HSE06 on r2SCAN geometries run on a-In–Ga–Zn–O with cation ratio In:Ga:Zn = 3:1:1, O atom (bonded to 2 In and 1 Ga; 3.15 Å from the defect) at interstitial H (charge -1; as a hydroxyl; nearest metals Ga at 2.4 Å, In at 2.5 Å, In at 2.6 Å, Ga at 2.9 Å and In at 3.1 Å) (remark: such values missed their lab check; a learned potential made the glass; it may ionize in a larger cell; metals trap two of the electrons, and in HSE06 such forms are almost never as stable as charge +1; includes a lasting rearrangement of the glass) finished: quadrupole coupling C_Q of ¹⁷O = 4.05 MHz
transition-state theory on rev-vdW-DF2//r2SCAN+rVV10 run on diamond(111), with one H on each top C atom, etch step (*C)3CH + HF(g) → (*C)3CF + H2(g) (HF replacing H), 0.88 nm² cell (remark: r2SCAN+rVV10 missed its lab check on barriers) finished: log10 of the rate of crossing the barrier in s⁻¹ (from the gas at 1 Torr, per free site, 25 °C) = -46.1, log10 of the rate of crossing the barrier in s⁻¹ (from the gas at 1 Torr, per free site, 250 °C) = -24.6, log10 of the rate of crossing the barrier in s⁻¹ (from the gas at 1 Torr, per free site, 600 °C) = -12.9, log10 of the rate constant of crossing the barrier in s⁻¹ (from the adsorbed state, 25 °C) = -39.5
binary-encounter-Bethe (BEB) theory on G0W0 levels//ωB97X-D3(BJ) run on gaseous TeI3, name: tellurium triiodide (remark: not checked against measurements) finished: total electron-impact ionization cross section at 10 eV = 0.712 Å², total electron-impact ionization cross section at 12 eV = 3.49 Å², total electron-impact ionization cross section at 15 eV = 8.14 Å², total electron-impact ionization cross section at 20 eV = 13.8 Å², total electron-impact ionization cross section at 30 eV = 20.0 Å², total electron-impact ionization cross section at 50 eV = 22.8 Å²
r2SCAN+rVV10 run on α-quartz SiO2(10-10) with 7.6 vicinal silanols per nm², after replacing 0.8 OH per nm² by Cl, 1.31 nm² cell finished: number of broken back bonds in the cell = 0
HSE06 on r2SCAN geometries run on amorphous GaZnO_x (Ga/Zn = 1/1), Ga atom (bonded to 4 O at 1.83 to 1.87 Å) (the higher in coupling of 2 such), sample 7, generated by quenching, no defect introduced (remark: such values missed their lab check; a learned potential made the glass) finished: quadrupole coupling C_Q of ⁷¹Ga = 19.0 MHz
HSE06 ΔSCF on r2SCAN+rVV10 geometries run on bare, unpassivated (001) surface of the monoclinic polymorph of HfO2, Mo atom (bonded to 6 C) of intact adsorbed Mo(CO)6, 0.95 nm⁻² coverage (remark: not checked against measurements; the surface is metastable, as it has a lower form; a bond of the surface opens; less sure for a transition metal in a compound) finished: core-level Mo 3d5/2 binding-energy shift (relative to Mo bonded to 6 C in gaseous hexacarbonylmolybdenum) = -1.44 eV
HSE06 run on cubic Sc2O3 in Ia-3, migration of the As interstitial, path: the lowest for long-range travel, charge -1 (remark: not checked against measurements) finished: lowest principal value of the saddle's elastic dipole less the ground state's orientation average (positive if it expands the crystal) = -4.7 eV, middle principal value of the saddle's elastic dipole less the ground state's orientation average (positive if it expands the crystal) = 5.8 eV, highest principal value of the saddle's elastic dipole less the ground state's orientation average (positive if it expands the crystal) = 12.4 eV
r2SCAN+rVV10 on r2SCAN geometries run on an extra Ca atom in amorphous La2O3, Fermi level at mid-gap (remark: not checked against measurements; a learned potential made the glass) finished: most stable charge state = 2 e
HSE06 run on m-ZrO2, point defect Pb(Zr), charge -1, spin 1/2, about C1 symmetry, nucleus: O with 2 Zr at 1.99 to 2.10 Å and 1 Pb at 2.17 Å, 2.17 Å from the atom with the most spin (remark: this charge is never the stable one) finished: net p spin on the atom (in its PAW sphere) = 0.084 electrons
r2SCAN with a full core hole run on amorphous InGaZnO4 of low density (4.75 g/cm³), O atom (neighbours In at 2.08 Å (which has 5 O), In at 2.09 Å (6 O), In at 2.12 Å (5 O)), defect-free, quenched sample 6, 1 eV broadening, energy scale calibrated to ZnO's measured peak (remark: not checked against measurements; a learned potential made the glass) finished: peak cross-section of the O K-edge absorption (1st of 2 peaks) = 0.84 Mb, peak cross-section of the O K-edge absorption (2nd of 2 peaks) = 0.95 Mb
r²SCAN run on c-BN:O (F-43m) with O_N on 3.12% of N sites, 2.7×10²¹ cm⁻³, neutral dopants in a periodic supercell, undoped r2SCAN lattice parameters, without SOC (remark: not checked against measurements; the mass is rough, as the band is strongly mixed) finished: band velocity relative to the undoped band's (corrected for the array's band folding, at the Fermi surface) = 0.95
DD-PBE0 on HSE06 geometries run on wurtzite GaN, P(N)-Ca(Ga) associate, charge 0, spin 1/2, about C3v symmetry, nucleus: Ga with 4 N at 1.91 to 2.01 Å, 5.11 Å from the atom with the most spin, mean of 3 alike finished: quadrupole coupling eQVzz/h of ⁶⁹Ga = 13.7 MHz, net spin on the atom (in its Voronoi cell) = 0.001 electrons
r2SCAN-D4/SMD//B3LYP-D4 run on aqueous reaction of H3PO4 with GeF3-NH2 (a model cluster for the oxidised surface of germanium nitride) that breaks the Ge–N bond, plus 3 explicit H2O, etchant conc. 1 M, proceeding associatively (remark: this method missed its lab check) finished: Gibbs energy barrier at 25 °C (largest rise from the reactants or any minimum reached first) = 90.2 kJ/mol, log10 of the Eyring rate per bond in s⁻¹ (25 °C, 1 mol/L of etchant) = -3.0
r2SCAN+rVV10 on rev-vdW-DF2 geometries run on β-Si3N4(0001) with 6.0 OH and 6.0 NH per nm², ordered monolayer of the silanetriol C12H25F3O3Si (O-H* + R-Si(OH)3 → O-Si(OH)2R* + H2O, R = 12,12,12-trifluorododecyl) (remark: not checked against measurements; the silanes aren't cross-linked; the uncoated surface has a lower, rebuilt form; a small difference, which magnifies errors) finished: reaction energy per added molecule (on going from 2.00 to 4.00 per nm², negative if favourable) = -0.8 eV
rev-vdW-DF2 run on CH3CH(CH2)CH3/η2-CuAl(001) (Al/Cu-terminated, b < c < a setting), 1.23 nm² surface supercell finished: work function (3.2 per nm²) = 4.22 eV, mean Bader charge per adsorbate (3.2 per nm²) = -0.72 e, work function (4.1 per nm²) = 4.43 eV, mean Bader charge per adsorbate (4.1 per nm²) = -0.70 e, work function (4.9 per nm²) = 4.34 eV, mean Bader charge per adsorbate (4.9 per nm²) = -0.69 e
r2SCAN+rVV10//rev-vdW-DF2 run on SiCl4 on the Si-terminated tetragonal WSi2(112) surface at an initial W coverage of 18.5 atoms/nm², 1.24 nm² surface supercell (remark: the same calculation in rev-vdW-DF2 missed its lab check on clean surfaces; an adsorbed state may be short-lived; it may split as it lands; the layer is metastable) finished: adsorption energy (negative if bound) = -1.52 eV
DD-RSH-CAM run on luzonite Ga0.75Al0.25As in P-43m, point defect Cl(i), ordered phase of the alloy (remark: a lower state may be missing; this method missed its lab check) finished: transition level above valence band (+1/-1) = 1.01 eV, transition level below conduction band (+1/-1) = 0.88 eV
r²SCAN run on 2H-AlN, Hf(Al)-B(Al) associate, charge -1, C1 symmetry, atom: the defect's B, with 3 N, 1 Al and 1 Hf as neighbours (remark: the ground state's spin is unsure) finished: on-site force constant (stiffest axis, with all other atoms held) = 20.5 eV/Å², on-site force constant (middle axis, with all other atoms held) = 13.8 eV/Å², on-site force constant (softest axis, with all other atoms held) = 12.6 eV/Å²
RPBE on rescaled r2SCAN geometries run on one bromine atom introduced into the amorphous Ru50Ta50 structure, not ZPE-corrected, mean across cells (remark: not checked against measurements; a site's energy may be too low, if the glass itself settled; a most stable site has a host atom moved to another place, and a lower one may have been missed; the chain of hops may not join up in DFT; for H in metallic glasses such barriers are mostly above the measured ones; a learned potential made the glass) finished: activation energy of diffusion = 2.47 eV
DD-PBE0 on HSE06 geometries run on ordered Hf0.5Zr0.5O2 in Pc, Ti(Hf)-La(Zr) associate, polar orthorhombic phase, Hf and Zr in alternate (001) planes, charge -2, spin 1/2, about C1 symmetry, nucleus: Hf with 7 O at 2.04 to 2.23 Å, 3.49 Å from the atom with the most spin (remark: hardly checked against measurements for such a metal; the isotropic part lacks core polarization) finished: isotropic ¹⁷⁷Hf hyperfine coupling a = 5.29 MHz, axial ¹⁷⁷Hf hyperfine coupling b (A∥ = a + 2b) = 0.17 MHz
r2SCAN+rVV10//rev-vdW-DF2 run on loss of one H atom from adsorbed NH3 to the surface, forming NH2* and H*, on Si-terminated Mo5Si3(110) (remark: not checked against measurements) finished: reaction energy (each species adsorbed separately) = -0.89 eV
RPBE//rev-vdW-DF2 run on reaction Ti(CH3)2Cp2* + H* → Ti(CH3)2(Cp)* + CpH* on Si-terminated C49-TiSi2(021) (axes a < c < b) (remark: this method puts whole depositions too far uphill) finished: reaction energy (each species adsorbed separately) = 0.38 eV
r²SCAN run on a-In–Ga–Zn–O with cation ratio In:Ga:Zn = 10:1:1, In atom (bonded to 6 O at 2.09 to 2.31 Å) (the lower in coupling of 2 such), sample 5, generated by quenching, no defect introduced (remark: such values missed their lab check, which had only other elements; a learned potential made the glass) finished: quadrupole coupling C_Q of ¹¹⁵In = -172 MHz, field-gradient asymmetry η = 0.34
rev-vdW-DF2 run on clean Mo(110), band of the symmetric C-H stretch of CH3 bonded to Si (one mode per cell) at the reacting site before the step Cl* + SiMe3* → SiMe3Cl (earlier: SiMe3Cl dissociates at its bond to Cl), 1.1 nm² supercell (remark: not checked against measurements) finished: infrared intensity (per cell, field normal to the surface) = 8.5 km/mol
PBEsol on r2SCAN geometries run on tetragonal Ti2N in P42/mnm, point defect Bi(Ti) (remark: not checked against measurements) finished: solution energy (against bulk Bi and bulk Ti) = 5.36 eV
harmonic transition-state theory on RPBE//rev-vdW-DF2 run on elementary step CH3OH* ⟶ CH3O* + H* on a Rh(111) surface precovered with hexafluoroacetylacetonate at 1.3 nm⁻², 1.57 nm² cell, hfac: hexafluoroacetylacetonate (remark: the barrier may be too high, as the path starts above the reactants' lowest state; any barrier to entering the layer is left out) finished: log10 of the reaction probability per collision from the gas (300 °C, if the layer doesn't block it) = -10.7
PBEsol on r2SCAN geometries run on P on Ni's site in amorphous Ni60Nb40, mean over sites (remark: not checked against measurements; a learned potential made the glass; only 2 sites gave a value) finished: substitution energy (against bulk P and bulk Ni) = -1.55 eV
PBEsol run on Mo diffusion along the (10-11)[1-210] symmetric tilt grain boundary in hcp Ru (remark: the same calculation in r2SCAN missed its lab check) finished: migration barrier of the pair of substitutional Mo and a vacancy on Ru sites (along [1-210]) = 1.96 eV, migration barrier of the pair of substitutional Mo and a vacancy on Ru sites (along [10-1-2]) = 2.68 eV
ωB97M(2) with measured sublimation enthalpies run on reaction Co(acac)2(g) + 16 H2O(g) → Co(s) + 10 CO2(g) + 23 H2(g), acac: acetylacetonate (remark: the same calculation in ωB97M-V missed its lab check) finished: reaction enthalpy at 298 K = 7.18 eV
optB86b-vdW on r2SCAN geometries run on cubic RuAl in Pm-3m, point defect La(Ru) (remark: not checked against measurements) finished: solution energy (against bulk La and bulk Ru) = 2.76 eV
HSE06-D3(BJ)//r2SCAN+rVV10 run on Al2O3 (bulk) in R-3c, etch reaction 1/2 Al2O3(s) + 3 HCl(g) + 2 THF(g) → AlCl3(THF)2(g) + 1.5 H2O(g) (remark: only r2SCAN+rVV10 has a lab check's verdict) finished: overall reaction energy per atom removed = -0.66 eV
RPBE//rev-vdW-DF2 run on Si2Cl6* → 2 SiCl3* at the Si-terminated TaSi2(10-12) surface covered beforehand by 6.5 CH3 per square nanometre, 1.53 nm² surface supercell (remark: the surface itself rearranges; the barrier may be too low, as DFT didn't follow the whole path) finished: energy of the transition state relative to the gas-phase reactant = 2.83 eV